{"compound": "C4TaZr3(110)", "space_group": "Pm-3m, no. 221", "system": "half a plane of Zr2C2 termination above ZrTaC2", "method": "r²SCAN", "outward displacement of the outermost Zr atoms relative to the slab centre [Å]": -0.18, "outward displacement of the outermost C atoms relative to the slab centre [Å]": -0.23}
{"compound": "In2Se3", "space_group": "Cc, no. 9", "system": "interstitial H (H_i), in the growth that favours it most", "method": "r²SCAN+rVV10 with HSE06 band edges", "remark": "further charges may be stable", "defect formation energy at the valence band maximum (q = +1) [eV]": 0.06, "defect formation energy at the valence band maximum (q = -1) [eV]": 2.98}
{"compound": "4H-CSi", "space_group": "P6_3mc, no. 186", "system": "Al-vacancy pair (AlSi–VSi)", "method": "HSE06", "remark": "Al_Si–v_Si(-1) can rearrange into a lower defect; Al_Si–v_Si can rearrange into a lower defect; another spin is within 0.1 eV", "spin magnetic moment in the -1 charge state [Bohr magnetons]": 2}
{"compound": "BeCd3Te4", "space_group": "P-43m, no. 215", "system": "native Te interstitial (Te_i)", "method": "HSE06", "(2+/1+) double donor level above the valence band [eV]": 0.07, "(2+/1+) double donor level below the conduction band [eV]": 2.02, "(1+/0) donor level above the valence band [eV]": 0.34, "donor ionization energy (1+/0) [eV]": 1.76, "(0/2-) transition level above the valence band [eV]": 1.70, "(0/2-) transition level below the conduction band [eV]": 0.39}
{"compound": "cubic CdS", "space_group": "F-43m, no. 216", "system": "Cd vacancy defect (VCd)", "method": "r²SCAN with HSE06 band edges", "remark": "further charges may be stable", "(4+/2+) transition level above the valence band [eV]": 0.13, "(4+/2+) transition level below the conduction band [eV]": 1.98, "(1-/2-) double acceptor level above the valence band [eV]": 1.16, "(1-/2-) double acceptor level below the conduction band [eV]": 0.94}
{"compound": "AlGaSe6Zn3", "space_group": "R3, no. 146", "system": "Mg at the Ga position (MgGa), in the growth that favours it most", "method": "r²SCAN with HSE06 band edges", "remark": "further charges may be stable", "defect formation energy at the valence band maximum (q = 0) [eV]": 0.75, "defect formation energy at the valence band maximum (q = -1) [eV]": 1.31}
{"compound": "MnH2CPO6", "space_group": "C2/m, no. 12", "system": "neutral O vacancy defect (VO), site 8j at 0.21 0.39 0.49, O-rich", "method": "r²SCAN+U", "defect formation enthalpy ΔH_f [eV]": 3.49}
{"compound": "CrF5", "space_group": "Pbcm", "system": "neutral Cr vacancy, Cr-rich", "method": "r²SCAN+U+rVV10", "defect formation enthalpy ΔH_f [eV]": 13.80}